Calculated properties

With r2SCAN+D3, we obtain for Bi3Na3O8 in Pm a density of 7.02 g/cm³ and an energy above competing phases of 24 meV/atom.